DFT results

ullmannite-type IrSbSe was studied in DD-r2SCANH, where its computed band gap equals 1.8 eV. Ba7SrO8 in P-6m2 was studied in DD-PBE0, where its computed band gap equals 4.3 eV.